First-principles data

Task: estimate the r2SCAN result for Ti3Al4C6 [R-3m].
Answer: absorption cross section per unit volume of a small sphere in water from 400 to 700 nm 12 μm²/μm³ and absorption cross section per unit volume of a small sphere in water from 700 to 1350 nm 7.9 μm²/μm³

Task: estimate the r2SCAN result for Tl2MnScO6 [P1, triclinic].
Answer: average on-site plus induced spin moment μs per Mn 4 μ_B

Task: estimate the r2SCAN result for Sc4Ni3Zn [P4/mmm].
Answer: mean imaginary part of the interband dielectric function from 800 to 2500 nm 16

Q: What does r2SCAN give for Rb2NpNbO6 [Fm-3m, cubic]?
A: The closest Nb–O contact distance is 2.01 angstrom, the closest Np–O contact distance is 2.16 angstrom and the closest Rb–O contact distance is 2.95 angstrom.

Q: What does r2SCAN+U give for Sr2CoMnO6 [I4/mmm, tetragonal]?
A: The lightness in the CIE L*a*b* color space is 59, the color coordinate a* is 1, the CIELAB b* is 0.00 and the metric chroma C*ab is 1.

Q: What does r2SCAN give for Fe3Ni7Pd2 [C2/m]?
A: The plasma frequency is 5.57 eV, the square root of the mean-square Fermi velocity is 3.95 ×10⁵ m/s, the figure of merit ρ0λ is 9.03 ×10⁻¹⁶ Ω m², the minimum unscreened plasma frequency is 4.77 eV, the largest principal plasma frequency is 6.64 eV and the ρλ product along the best axis is 5.05 ×10⁻¹⁶ Ω m².

Q: What does r2SCAN give for CrB-type calcium monosilicide?
A: The zz component of the Ca electric-field-gradient tensor in its principal axis system is -0.81 ×10²¹ V/m², the calcium electric field gradient (EFG) asymmetry parameter is 0.21, the unsigned quadrupole coupling constant (QCC) of Ca is 0.803 MHz, the highest-frequency Ca NQR line is 0.171 MHz, the zz component of the Si electric-field-gradient tensor in its principal axis system is -3.05 ×10²¹ V/m² and the silicon electric field gradient (EFG) asymmetry parameter is 0.93.

Q: What does r2SCAN give for Rb2CdSnO4 [I-4, tetragonal]?
A: The energy offset between the first and second valence bands is 0.27 eV.